transition-state theory on optB88-vdW//r²SCAN+rVV10 run on amorphous HfO2 with 6.7 OH per nm², reaction [C4H10O3Si]H* + HfCl4 → [C4H10O3Si]HfCl3* + HCl at a full inhibitor layer of butyltrihydroxysilane (bound by Si(nBu)(OH)3 + OH* → SiC4H11O3* + H2O; 4.2 per nm²), 1.19 nm² cell, gas at 10 Pa (remark: not checked against measurements; from a constrained structure, not a true saddle; one patch of a glass that a learned potential made; the products lie above the transition state; the reference layer relaxed to a lower form; with estimated vibrations) finished: log10 of the surface reaction rate constant relative to the adsorbed state, k in s⁻¹, T = 250 °C = 6.1, base-10 logarithm of the reactive sticking coefficient, 250 °C = -4.9